GW (G0W0 from r²SCAN) predicts that AgScSe2 in R-3m, No. 166 has a theoretical E_gap of 2.20 eV.
DFT (r2SCAN) predicts that ScVGe in I4/mmm, No. 139 has a total magnetic moment per atom of 0.00 μ_B/atom.